AgIrO₂ (space group R3̄m) / DFT (r2SCAN) / net moment 0.00 μB/atom
KMn₂(CN₂)N (space group P4/mmm) / DFT (r2SCAN) / net moment 0.00 μB/atom